Simulation summary

Q: What does DFT (PBEsol) give for orthorhombic GaBNP in Pmn2_1?
A: The volume is 11.6 Å³ per atom.

Task: estimate the r2SCAN meta-GGA result for monoclinic SnGe2Si5C4 in Pm.
Answer: volume 14.1 Å³ per atom

Task: estimate the PBE+D3(BJ) result for HfTiS2Se2 in Pm.
Answer: volume 21.2 Å³ per atom

Task: estimate the DFT (PBE) result for monoclinic HfTiO4 in P2_1/m.
Answer: volume 11.8 Å³ per atom